Simulation summary

crystal	space group	system	method	largest lasting magnetic moment of any d shell in the paramagnetic regime [Bohr magnetons]	maximum instantaneous local moment of a d shell [Bohr magnetons]
CrPd<sub>2</sub>Ag	P4/mmm	4 GPa	PBEsol+DMFT	4.247	4.348
orthorhombic MnCoSi	Pnma	+2% uniaxial strain along [010]	PBEsol+DMFT	2.994	3.270